{"compound": "Zr2AlSi", "space_group": "Amm2, orthorhombic", "method": "r2SCAN with the RPA's correction", "average vacancy-set energy with RPA correction [eV]": 2.66}
{"compound": "LaPt3Ga2", "space_group": "P6/mmm", "method": "r2SCAN with the RPA's correction", "average vacancy-set energy with RPA correction [eV]": 1.12}
{"compound": "TiRh3", "space_group": "Pm-3m", "method": "r2SCAN with the RPA's correction", "average vacancy-set energy with RPA correction [eV]": 2.72}
{"compound": "Co3Si2", "space_group": "P-3m1, trigonal", "method": "r2SCAN with the RPA's correction", "average vacancy-set energy with RPA correction [eV]": 1.59}